Simulation summary

An O atom (neighbours Ga at 1.80 Å (which has 4 O), Zn at 1.92 Å (4 O), In at 2.09 Å (6 O)) in melt-quenched amorphous InGaZnO4 (quench rate 3 K/ps) (defect-free, quenched sample 2, 1 eV broadening, energy scale calibrated to ZnO's measured peak) was studied in LAK with a full core hole on r2SCAN geometries (remark: such values missed their lab check; a learned potential made the glass), where its O K-edge absorption threshold (taken at a cross-section of 0.25 Mb) equals 532.21 eV, its spectral centroid Ec of the oxygen K-edge absorption in the range 528 to 548 eV equals 538.65 eV, its E_peak (O K-edge XAS, peak 1 of 4) equals 534.3 eV, its absorption peak position E_peak at the O K edge (peak 2 of 4) equals 535.9 eV, its O K-edge XANES peak position (peak 3 of 4) equals 537.9 eV and its position of the 4th of 4 absorption peaks at the O K edge equals 544.9 eV.